DFT results

* PtAuGe3 (space group C2/m): DFT (r2SCAN) density of states at the Fermi level with spin-orbit coupling 0.36 per eV per atom
* Mn2Au6Ga (space group P4_2/mnm): DFT (r2SCAN) density of states at the Fermi level with spin-orbit coupling 0.31 per eV per atom
* NbPt12Zn3 (space group P4/mmm): DFT (r2SCAN) density of states at the Fermi level with spin-orbit coupling 0.73 per eV per atom, cohesive energy including spin-orbit coupling 4.99 eV/atom
* Y12Fe6Sb (space group Im-3): DFT (r2SCAN) density of states at the Fermi level with spin-orbit coupling 0.90 per eV per atom
* Hf6ON (space group P-31c): DFT (r2SCAN) density of states at the Fermi level with spin-orbit coupling 0.61 per eV per atom, cohesive energy including spin-orbit coupling 6.72 eV/atom
* MgHfPdCu (space group F-43m): DFT (r2SCAN) density of states at the Fermi level with spin-orbit coupling 0.57 per eV per atom
* NpCo2B6 (space group Immm): DFT (r2SCAN) density of states at the Fermi level with spin-orbit coupling 0.24 per eV per atom
* Ti2Ni9Sn (space group P4/mmm): DFT (r2SCAN) density of states at the Fermi level with spin-orbit coupling 0.16 per eV per atom